Calculated properties

* EuAlF5 [Immm]: r²SCAN average Bader volume per Eu atom 19.5 Å^3, average Bader volume per Al atom 3.1 Å^3, average Bader volume per F atom 16.2 Å^3
* EuO<sub>6</sub>SbSr<sub>2</sub> [No. 148]: r²SCAN electron band mass 6.90 m_e
* LaO<sub>12</sub>Sr<sub>3</sub>Ti<sub>4</sub> [No. 38]: r2SCAN+U formation enthalpy -3.50 eV atom⁻¹
* AsOSrZn [No. 164]: r2SCAN shifted to the HSE06 gap long-wavelength refractive index 2.61, ε<sub>∞</sub> 6.81, index of refraction at 589 nm 2.93, optical birefringence (λ → ∞) 0.172, 589 nm birefringence 0.409, threshold energy for direct absorption of 1 per micrometer 2.24 eV